Simulation summary

| compound | symmetry | theory | result | experiment |
|---|---|---|---|---|
| Mo₂RuAl₄B₂ | Cmmm, no. 65 | DFT (r2SCAN) | theoretical density 6.34 g/cm^3; E_compound − E_competing phases 8 meV per atom; crystal binding energy relative to isolated atoms 5.49 eV/atom; density of states at the Fermi energy 0.19 per eV per atom | - |
| LaHTe | P6̄m2, no. 187 | DFT (r2SCAN) | theoretical density 6.41 g/cm^3; E_compound − E_competing phases -101 meV per atom; crystal binding energy relative to isolated atoms 4.33 eV/atom | - |
| ZrSn₂Se₄ | R3̄m, no. 166 | r2SCAN+rVV10 | theoretical density 5.52 g/cm^3; E_compound − E_competing phases 62 meV per atom; crystal binding energy relative to isolated atoms 4.27 eV/atom; density of states at the Fermi energy 0.20 per eV per atom | - |
| strontium peroxide | Pa3̄, no. 205 | DFT (r2SCAN) | theoretical density 4.17 g/cm^3; E_compound − E_competing phases 110 meV per atom; crystal binding energy relative to isolated atoms 4.48 eV/atom | SrO2 (tetragonal, I4/mmm): density = 4.71 g/cm³ (X-ray density) |
| BeGaBO4 | R-3 | DFT (r2SCAN) | theoretical density 4.08 g/cm^3; E_compound − E_competing phases 54 meV per atom; crystal binding energy relative to isolated atoms 5.93 eV/atom | - |
| TlAgZn₂As₂Se₆ | I222, no. 23 | DFT (r2SCAN) | theoretical density 5.66 g/cm^3; E_compound − E_competing phases 4 meV per atom; crystal binding energy relative to isolated atoms 2.83 eV/atom | - |
| Mg₅Sn₃(CN₂)₂N₆ | R3̄m, no. 166 | DFT-PBEsol | theoretical density 4.86 g/cm^3; E_compound − E_competing phases 28 meV per atom | - |
| NbAl₂ | I4/mmm, no. 139 | DFT-PBEsol | theoretical density 5.04 g/cm^3; E_compound − E_competing phases 280 meV per atom; density of states at the Fermi energy 0.70 per eV per atom | - |
| C40 TaSi2 | P6222 | r2SCAN+rVV10 | theoretical density 9.16 g/cm^3; E_compound − E_competing phases -122 meV per atom; crystal binding energy relative to isolated atoms 6.48 eV/atom; density of states at the Fermi energy 0.31 per eV per atom | density = 9.07 g/cm³ (hexagonal, X-ray density) |
| ZnTaWN₃ | P6₃mc, no. 186 | r2SCAN+rVV10 | theoretical density 12.88 g/cm^3; E_compound − E_competing phases 73 meV per atom; crystal binding energy relative to isolated atoms 6.19 eV/atom; density of states at the Fermi energy 0.04 per eV per atom | - |
| wurtzite beryllium sulfide | - | DFT (r2SCAN) | theoretical density 2.35 g/cm^3; E_compound − E_competing phases 8 meV per atom; crystal binding energy relative to isolated atoms 4.58 eV/atom | BeS (F-43m): cohesive energy = 824 kJ/mol (heats of formation); BeS (ZnS type, F-43m): density = 2.36 g/cm³ |
| Li₃Pt₄Al | Im3̄m, no. 229 | DFT (r2SCAN) | theoretical density 13.34 g/cm^3; crystal binding energy relative to isolated atoms 4.67 eV/atom; density of states at the Fermi energy 0.30 per eV per atom | - |